Simulation summary

Crystal, Space group, Case, Theory, Remark, Result
HfCoGa, P-62m, -3% biaxial strain in the (10-10) plane, optB88-vdW, -, volume 14.7 Å³/atom
monoclinic HfO2, P21/c, "-3% uniaxial strain along [001], other dimensions held", DFT (PBEsol), -, "uniaxial stress, positive in tension -7.345 GPa"
KTl2Mn2F7, I4/mmm, -, DFT (r2SCAN), -, magnetic moment 0.00 μB/atom
Sr2FeO2Br2, I4/mmm, -, DFT-LDA, doubtful: it includes the strain energy of another functional's geometry, formation energy -2.45 eV/atom
Ga2NP, Cm, "+1.5% uniaxial strain along [001], other dimensions held", LAK, -, calculated band gap 0.38 eV
L11 PtPd, -, -3% biaxial strain in the (0001) plane, DFT (PBE), -, volume 15.0 Å³/atom
CeOTe, F-43m, -, DFT (PBEsol), -, density 6.474 g/cm³; mean distance to the nearest neighbour 2.870 Å; lattice constant a 6.627 Å; mean distance from the Te site to its 4 nearest neighbours 2.870 Å
indium(II) selenide (InSe), -, "atomically thin sheet, -1.5% biaxial strain in its plane", HSE06@PBE, -, electron affinity 4.17 eV
hafnium germanate (HfGeO4), Cmmm, -, MS2, -, electron effective mass 0.32 m_e
ordered Mg0.5Zn0.5O, P3m1, P3m1 order with 33% unlike pairs, rigid-ion Morse (force field), -, volume 11.9 Å³/atom
NbV3S4Se4, P3m1, on the lattice of NbMo3S4Se4, PBE+D3(BJ), -, calculated band gap 0.00 eV
ZrRuPdSi2, I-4m2, -, PET-OMat-S (machine-learned potential), -, bulk modulus 174 GPa
KVRe2O8, P-3m1, -, DFT (r2SCAN), -, magnetic moment 0.32 μB/atom
Ca5Bi3, P63/mcm, on the lattice of Ba5Bi3, DFT (PBEsol), doubtful, density of states within about 0.4 eV of the Fermi level 0.500 states/eV per atom
Ga3PAs2, Imm2, -, hybrid DFT (HSE06), -, calculated smallest direct gap 1.890 eV
SiO2, P6322, +1.2% biaxial strain in the (0001) plane, revPBE, doubtful, hole mass (harmonic mean over directions) 1.600 m_e